First-principles data

Al adatom on Al-terminated D513 Ni2Al3(0001), unreconstructed, termination with the lowest surface energy by RPBE (remark: the same calculation in r2SCAN missed its lab check on pure metals' adatoms; this ideal face wouldn't be stable in equilibrium) -> migration energy barrier 0.57 eV
adsorbed atomic Si on Ni/Si-terminated Ni3Si(110) (L1_2 structure), unreconstructed, termination with the lowest surface energy by RPBE (remark: the same calculation in r2SCAN missed its lab check on pure metals' adatoms; uses lower magnetic states in which it wasn't relaxed) -> migration energy along [001] 0.81 eV, activation energy for diffusion along [001] (formation + migration), stoichiometric crystal at 300 °C 1.77 eV
Ti2N (P42/mnm), Ta diffusion via vacancies, on the Ti sublattice, in a pair with one Ti vacancy by RPBE on r²SCAN geometries (remark: not checked against measurements; activation energies built on it missed their lab check) -> migration energy for three-dimensional diffusion 3.01 eV, energy of the highest solute–vacancy exchange transition state above the lowest-energy solute–vacancy pair 3.01 eV
cubic BN, diffusion of interstitial H, path: the lowest for long-range travel, charge +1 by HSE06 (remark: not checked against measurements) -> migration energy barrier 0.31 eV, migration volume (positive if pressure raises the barrier) -1.6 Å^3, strain derivative of the migration barrier for biaxial strain in the (001) plane (tensile positive), minimum over orientations 44 meV/%, strain derivative of the migration barrier for biaxial strain in the (001) plane (tensile positive), maximum over orientations 100 meV/%, minimum strain derivative of the migration barrier over orientations, uniaxial stress along [110] (tensile strain positive) 22 meV/%, max. dE_m/dε over orientations (uniaxial stress ∥ [110], tensile ε > 0) 67 meV/%
TiB2 (P6/mmm), Al diffusion via vacancies, on the Ti sublattice, in a pair with one Ti vacancy by r²SCAN (remark: not checked against measurements; activation energies built on it missed their lab check) -> migration energy in the (001) plane 5.63 eV, upper bound on the migration barrier for three-dimensional diffusion 8.82 eV, energy of the highest solute–vacancy exchange transition state above the lowest-energy solute–vacancy pair 1.88 eV
Ta2AlC (P63/mmc), Ru migration by the interstitial mechanism by HSE06 on r²SCAN geometries (remark: not checked against measurements; a hybrid on so coarse a k-mesh is unreliable in a metal) -> migration energy in the (001) plane 0.41 eV
diffusion of the Si vacancy in bulk Pnma NiSi by PBEsol (remark: the same calculation in r2SCAN missed its lab check) -> activation energy for migration 0.95 eV
HfN (Fm-3m), diffusion of interstitial Mn by r²SCAN (remark: not checked against measurements) -> migration energy for three-dimensional diffusion 0.58 eV, solution energy at the highest saddle point, relative to bulk Mn 8.42 eV
Al atom adsorbed on the Al-terminated (11-1) surface of CuAl (space group C2/m), β = 125° unit cell, top atoms displaced to the lowest-energy structure found in the original surface cell by r²SCAN (remark: this method missed its lab check on pure metals' adatoms; its lowest form is Al vacancy plus 2 × Al adatom; a lower form of the defect may exist; this form of the face wouldn't be stable in equilibrium; the path runs obliquely to this direction) -> migration energy along [1-10] 0.88 eV, migration energy barrier E_m along [1-10] with respect to the path's lowest metastable configuration 0.54 eV, migration energy E_m for motion across [1-10] 0.88 eV, saddle-point energy for migration across [1-10] relative to the path's lowest metastable state 0.54 eV
diamond cubic Si (Fd-3m), diffusion of interstitial Pd, path: the lowest for long-range travel, charge 0 by HSE06 -> migration energy barrier 0.15 eV
bcc Mo, migration of the Si(Mo)–V(Mo) pair, path: the lowest for long-range travel by RPBE -> migration energy barrier 1.25 eV
TiSi2 (Fddd), diffusion of interstitial Ta, cell setting with a < b < c by optB86b-vdW on r²SCAN geometries (remark: not checked against measurements; a lower, disordered structure isn't counted) -> migration energy along [101] 1.44 eV, migration energy for three-dimensional diffusion 1.61 eV, solution energy at the highest saddle point, relative to bulk Ta 4.25 eV, E_int − E_min, with E_int for the true interstitial and E_min for the lowest-energy form, on a host site 0.38 eV, direct interstitial hopping barrier (no intermediate substitutional configuration) 1.24 eV
WSi2 (I4/mmm), Mg diffusion via vacancies, on the Si sublattice, in a pair with one Si vacancy by optB86b-vdW on r²SCAN geometries (remark: not checked against measurements; activation energies built on it missed their lab check) -> migration energy in the (001) plane 0.69 eV, upper bound on the migration barrier for three-dimensional diffusion 1.98 eV, energy of the highest solute–vacancy exchange transition state above the lowest-energy solute–vacancy pair 0.39 eV
diamond-cubic Ge, diffusion of interstitial C, path: the lowest for long-range travel, charge 0 by PBEsol -> migration energy barrier 0.72 eV
NbC (Fm-3m), Al diffusion via vacancies, on the C sublattice, in a pair with one C vacancy by optB86b-vdW on r²SCAN geometries (remark: not checked against measurements; activation energies built on it missed their lab check) -> migration energy for three-dimensional diffusion 2.08 eV, energy of the highest solute–vacancy exchange transition state above the lowest-energy solute–vacancy pair 1.73 eV
aluminum adatom on a (111)-oriented, Al-terminated surface of CsCl-structure NiAl, unreconstructed, termination with the lowest surface energy by PBEsol (remark: the same calculation in r2SCAN missed its lab check on pure metals' adatoms; this ideal face wouldn't be stable in equilibrium) -> migration energy barrier 0.68 eV, activation energy Q for diffusion, formation plus migration, at exact stoichiometry and 300 °C 1.17 eV